Simulation summary

crystal	space group	case	method	remark	result
NiSi$_2$ (nickel silicide)	Fm$\bar{3}$m	beryllium diffusion via vacancies, substituting for Si, as a complex with a vacant Si site	PBEsol on r2SCAN geometries	the same calculation in r2SCAN missed its lab check; an upper bound	activation energy of diffusion at a fixed vacancy concentration 1.56 eV
(101) surface of α-cristobalite SiO$_2$ with 4.9 Q³ silanols/nm²	-	band of the antisymmetric Si-O stretch of O bonded to two Si (one mode per cell) at the reacting site after the step O-H* + Si(nPr)(OMe)3 → O-Si(OMe)3* + C3H8, supercell cross-section 1.6 nm²	rev-vdW-DF2	not checked against measurements; the product may have lower forms	per-cell infrared absorption intensity for light polarized normal to the surface 220 km/mol
cubic CdTe	-	phosphorus-vacancy pair (P$_{Te}$–V$_{Te}$), charge +1, atom: Te with 4 Cd at 2.76 to 2.88 Å, 4.7 Å from the defect	r2SCAN ΔSCF	such values missed their lab check, which had only other elements	Te 3d XPS chemical shift relative to the defect-free host 0.42 eV; initial-state component of the tellurium 3d XPS chemical shift, referenced to the defect-free host 0.41 eV; core-hole screening component of the tellurium 3d XPS chemical shift vs. the defect-free crystal 0.01 eV
amorphous In-Ga oxide (In:Ga = 2:1)	-	O atom (bonded to 3 In and 1 Ga; 2.59 Å from the defect) at an O vacancy (charge +2; the missing O was bonded to 1 In and 2 Ga; nearest metals Ga at 2.1 Å, In at 2.2 Å, Ga at 2.6 Å, Ga at 2.8 Å and In at 3.6 Å)	LAK on r2SCAN geometries	such values missed their lab check; a learned potential made the glass; includes a lasting rearrangement of the glass	nuclear quadrupole coupling constant C_Q of ¹⁷O 3.34 MHz
a free-standing (001) film of 2 cation layers cut from tetragonal (P42/nmc) Hf0.5Zr0.5O2	-	indexed on a 3.6 × 3.6 × 5.2 Å cell, Hf and Zr in alternate planes, with 2 H2O taken up on each face per 26 Å² cell	r2SCAN on r2SCAN+rVV10 geometries	the same calculation in r2SCAN+rVV10 missed its lab check; it may have no barrier to the lower form; the bare film was held to its symmetry; only metastable	integral adsorption energy per H$_2$O, starting from the uncovered film (negative for exothermic uptake) -1.068 eV
alpha-Al$_2$O$_3$	-	interstitial copper atom (Cu$_{i}$), total spin moment of 1 μB in the 0 charge state and 0 μB in the -1 charge state, with a metastable structure in the -1 charge state	HISS	one charge is never the lowest (negative U); one vibration describes it poorly; such values missed their lab check	Huang–Rhys factor S for relaxation in charge state 0 from the geometry of charge state -1 68; effective phonon energy ħΩ in charge state 0, along the 0/-1 configuration coordinate 21 meV; Huang–Rhys factor S for relaxation in charge state -1 from the geometry of charge state 0 59; effective phonon energy ħΩ in charge state -1, along the 0/-1 configuration coordinate 22 meV; photoluminescence linewidth at 0 K for recombination of a valence-band hole with the defect in charge state -1 0.57 eV
gas-phase abstraction TaH3Cp2 + CH3 → TaH2Cp2 + CH4	-	-	ωB97M-V//ωB97X-D3(BJ)	this method missed its lab check on transition metals' reaction enthalpies; strong spin-orbit coupling is left out	ΔH$_{rxn}$ at 298 K -179.7 kJ/mol; reaction Gibbs free energy (T = 100 °C, p = 1 bar) -179.0 kJ/mol; reaction Gibbs free energy (T = 200 °C, p = 1 bar) -178.4 kJ/mol; reaction Gibbs free energy (T = 300 °C, p = 1 bar) -177.6 kJ/mol; reaction Gibbs free energy (T = 400 °C, p = 1 bar) -176.6 kJ/mol
amorphous In$_2$O$_3$ (a-In$_2$O$_3$)	-	O atom (bonded to 4 In at 2.14 to 2.29 Å) (the higher in coupling of 2 such), pristine, quenched model 5	LAK on r2SCAN geometries	such values missed their lab check; a learned potential made the glass	nuclear quadrupole coupling constant C_Q of ¹⁷O 1.94 MHz
reaction SiH$_2$Cl$_2$* → SiHCl$_2$* + H* on Si-terminated MnP-type RhSi(011) (axes b < a < c) precovered with 8.8 Cl per nm²	-	cell cross-section 1.58 nm^2	harmonic transition-state theory on RPBE//rev-vdW-DF2	the layer rearranges into a higher form than its reference, and a lower one may exist; an adsorbed state may be short-lived	log10(k$_{rev}$/s⁻¹) at 300 °C, per site at unit coverages 4.8
GaSe monolayer on a polar CuBiP$_2$Se$_6$ monolayer	-	polar dipole away from GaSe → toward GaSe, √3×√3 on 1×1 rotated 30°, polar layer strained	HSE06 on r2SCAN+rVV10 geometries	not checked against measurements	variation of the average electric potential at the GaSe atomic positions, measured from the corresponding polar-layer average 0.267 V
the reaction SiH4* → SiH3* + H* on Mo(321) precovered with 10.8 F per nm²	-	1.11 nm² cell	optB88-vdW//rev-vdW-DF2	the same calculation in rev-vdW-DF2 missed its lab check on clean surfaces' barriers; the layer rearranges into a higher form than its reference, and a lower one may exist; the saddle has no imaginary mode on a rigid slab	reverse reaction barrier with respect to separately adsorbed products 0.45 eV
4H-CSi	-	substitutional cadmium on the silicon site (Cd$_{Si}$), 4H polytype, charge -1, spin 1/2, on the hexagonal site of Si, about C1 symmetry, nucleus: Si with 4 C at 1.84 to 1.89 Å, 1.84 Å from the atom with the most spin, mean of 2 alike	r2SCAN on HSE06 geometries	the isotropic part lacks core polarization	isotropic hyperfine interaction with the ²⁹Si nucleus 21.2 MHz; anisotropic ²⁹Si hyperfine constant b (A∥ = a + 2b) -0.26 MHz
bare MgO(100) surface	-	surface Mg atom (bonded to 5 O, and to F of the adsorbate; level with the adsorbate-free surface's top heavy atom; one of 2 alike) beside intact adsorbed BF3, adsorption density 0.71 nm⁻²	r2SCAN ΔSCF on r2SCAN+rVV10 geometries	its lab check passed, but had no case like this	E$_B$(Mg 2p3/2) − E$_B$(substrate Mg 2p3/2) 0.82 eV; initial-state component of the Mg 2p3/2 binding energy shift with respect to the substrate line 0.50 eV; final-state component of the Mg 2p3/2 CLS (referenced to the substrate line) 0.32 eV
interstitial H near the pseudomorphic In$_{0.5}$Ga$_{0.5}$P/GaAs(001) interface	-	distance 5.3 Å into In$_{0.5}$Ga$_{0.5}$P from interface 1, bonding: 1 P at q = +1, 1 Ga at q = -1	DFT-HSE06	one site in one model	net spin moment of the cell at charge 0 1 μB; length of the shortest bond formed by the H atom, with P, charge state 0 1.476 angstrom; partial charge of the hydrogen atom from intrinsic atomic orbitals, charge state 0 -0.03 e; maximum Hirshfeld spin moment on a single atom (In), charge state 0 0.26 μB
a single Cr adatom at a B step (with a triangular microfacet) of Pt(111)	-	-	r2SCAN+rVV10	this method missed its lab check on metal adatoms; the slab's magnetism may be an artefact	adatom binding energy at the foot of the step, relative to the free atom (negative if bound) -4.334 eV
Ir(111), with a quarter layer of O in fcc hollows (2×2)	-	C atom (in C7H9Ru; bonded to 3 H and C) of the adsorbed product of the step Ru(EtCp)2 → Ru(EtCp)* + EtCp*, coverage 0.98 per nm²	RPBE ΔSCF on r2SCAN+rVV10 geometries	its lab check passed, but had no case like this; the product may have lower forms	E$_B$(C 1s) (E$_F$ = 0, calibrated to one experimental line) 284.75 eV
surface reaction RuCl4* → RuCl3* + Cl* on CsCl-type RuSi (110), Ru/Si-terminated, carrying 12.3 H per nm² beforehand	-	0.97 nm² cell	harmonic transition-state theory on optB88-vdW//rev-vdW-DF2	the same calculation in rev-vdW-DF2 missed its lab check on clean surfaces' barriers; the surface itself rearranges; the layer rearranges into a higher form than its reference, and a lower one may exist; the saddle has no imaginary mode on a rigid slab; may be too fast, as any rise to the separated fragments isn't counted	log10 of the forward rate coefficient in s⁻¹ at 200 °C 7.4; log10 of the forward rate coefficient in s⁻¹ at 300 °C 8.3; log10 of the forward rate coefficient in s⁻¹ at 400 °C 9.0
W(NtBu)2(NMe2)2 adsorbed on bare TiN(111), ending in Ti	-	coverage 0.68 per nm², intact	r2SCAN+rVV10	partly dissociated, with a bond stretched by over 18%; may include a change of the slab's magnetic state; the slab's magnetism is unchecked; the slab's magnetism is probably much exaggerated; at best metastable, as a reacted form is lower in r2SCAN+rVV10	surface deformation energy 0.61 eV; adsorbate preparation energy 9.11 eV; interaction energy (E$_{int}$) of the distorted fragments, adsorbate and surface -14.50 eV; E$_{ads}$,nl (nonlocal dispersion part of the adsorption energy) -1.66 eV
the reaction MoI4* → MoI3* + I* on Si-terminated tetragonal MoSi2(112) precovered with 4.0 N(CH3)2 per nm²	-	1.24 nm² cell	rev-vdW-DF2	this method missed its lab check on clean surfaces' barriers; the saddle has no imaginary mode on a rigid slab; the layer rearranges into a higher form than its reference, and a lower one may exist	E$_{TS}$ relative to the gas-phase reactant 0.33 eV
Ru	P6$_3$/mmc	Sc solute	optB86b-vdW on r2SCAN geometries	the same calculation in r2SCAN missed its lab check on differences between solutes	equilibrium E$_a$ for diffusion via vacancies, from the ground-state site 4.76 eV
gas-phase dissociation ScCl2(NMe2)⁻ → ScCl(NMe2) + Cl⁻	-	-	ωB97M-V//ωB97X-D3(BJ)	not checked against measurements	dissociation energy at 0 K 2.94 eV
amorphous indium-zinc oxide (2:1 In:Zn)	-	In atom (bonded to 5 O; 3.56 Å from the defect) at an O vacancy holding two H (charge +2; as one H on metal and a hydroxyl; the missing O was bonded to 3 In and 1 Zn; nearest metals In at 2.1 Å, In at 2.1 Å, In at 2.6 Å, Zn at 2.9 Å and In at 3.2 Å)	DFT-r2SCAN	such values missed their lab check, which had only other elements; a learned potential made the glass	¹¹⁵In quadrupole coupling C_Q (eQV_zz/h) 257 MHz; quadrupole asymmetry parameter η 0.88
Hf$_{0.5}$Zr$_{0.5}$O$_2$:Sr (3.12 cat%) in the monoclinic P21/c phase with compensating V_O on 1.56% of sites	-	in-plane cell vectors of the polar phase's (111) plane scaled by +2% biaxial strain, own orientation of lowest energy, one special quasi-random Zr$_{16}$Hf$_{15}$SrO$_{63}$ cell	DFT-PBEsol	not checked against measurements	energy referenced to the polar Pca21 film -12.1 meV per formula unit
the reaction MoF6* → MoF5* + F* on Si-terminated Mo3Si(110) precovered with 14.8 H per nm²	-	1.35 nm² cell	r2SCAN+rVV10//rev-vdW-DF2	the same calculation in rev-vdW-DF2 missed its lab check on clean surfaces' barriers	transition-state energy relative to the adsorbed reactant 0.35 eV